monoclinic potassium tantalum niobium oxide K$_{2}$TaNbO$_{6}$ (Cm, no. 8) | r2SCAN (remark: without LO-TO splitting) | top zone-centre optical mode 836 cm⁻¹
UPd4Sn (No. 216) | PBEsol (remark: without LO-TO splitting) | top zone-centre optical mode 303 cm⁻¹
monoclinic HfSiGe$_{2}$O$_{8}$ (C2/m, no. 12) | PBEsol (remark: without LO-TO splitting) | top zone-centre optical mode 826 cm⁻¹
cubic intermetallic LiVPtCd (F$\bar{4}$3m, no. 216) | PBEsol (remark: without LO-TO splitting) | top zone-centre optical mode 398 cm⁻¹
orthorhombic intermetallic Hf$_{2}$NbAl (Cmcm, no. 63) | MACE-MPA-0 (machine-learned potential) (remark: without LO-TO splitting) | top zone-centre optical mode 258 cm⁻¹
monoclinic Al$_{4}$GaInSb$_{2}$As$_{4}$ (C2/m, no. 12) | PET-OMat-S (machine-learned potential) (remark: without LO-TO splitting) | top zone-centre optical mode 270 cm⁻¹
cubic vanadium nitride V$_{4}$N (Pm$\bar{3}$m, no. 221) | PBEsol (remark: without LO-TO splitting) | top zone-centre optical mode 731 cm⁻¹
tetragonal intermetallic TaPt$_{4}$Ni$_{4}$ (I4/mmm, no. 139) | PET-OMat-S (machine-learned potential) (remark: without LO-TO splitting) | top zone-centre optical mode 211 cm⁻¹
MgTiTe2 (P63/mmc) | PBEsol (remark: without LO-TO splitting) | top zone-centre optical mode 269 cm⁻¹
tetragonal intermetallic PdAu$_{6}$Sn (I4/mmm, no. 139) | PET-OMat-S (machine-learned potential) (remark: without LO-TO splitting) | top zone-centre optical mode 131 cm⁻¹
trigonal intermetallic TiMoCo (P3m1, no. 156) | MACE-MPA-0 (machine-learned potential) (remark: without LO-TO splitting) | top zone-centre optical mode 236 cm⁻¹
tetragonal platinum sulfide PtS (P4$_{2}$/mmc, no. 131) | GFN1-xTB (tight binding) (remark: doubtful: it relaxed to a cell whose proportions differ from the given one's by over 8%; without LO-TO splitting) | top zone-centre optical mode 370 cm⁻¹